crystal	theory	remark	result
amorphous Si0.55Ca0.2Zr0.17B0.08O1.76	r2SCAN+rVV10	a learned potential made the glass	mean Born charge of B 2.22 e; mean Born charge of Ca 2.40 e; mean Born charge of O -1.83 e; mean Born charge of Si 3.27 e; mean Born charge of Zr 4.53 e
amorphous HfTiSiOx (Hf:Ti:Si = 77:12:11)	r2SCAN+rVV10	a learned potential made the glass	mean Born charge of Hf 5.02 e; mean Born charge of O -2.40 e; mean Born charge of Si 3.62 e; mean Born charge of Ti 4.56 e
amorphous Si0.54P0.3Ti0.16O2.15	r2SCAN+rVV10	a learned potential made the glass	mean Born charge of O -1.70 e; mean Born charge of P 3.66 e; mean Born charge of Si 3.50 e; mean Born charge of Ti 4.26 e
amorphous silicon aluminum oxynitride (Si0.79Al0.21O1.548N0.231)	r2SCAN+rVV10	a learned potential made the glass; the cells have voids	mean Born charge of Al 2.70 e; mean Born charge of N -2.01 e; mean Born charge of O -1.70 e; mean Born charge of Si 3.21 e